First-principles data

## platinum silver boride (Pt7Ag5B2) (P31m)
DFT-r2SCAN results
ρ: 15.35 g/cm³
cohesive energy of the solid: 4.90 eV per atom
DOS(EF): 0.32 per eV per atom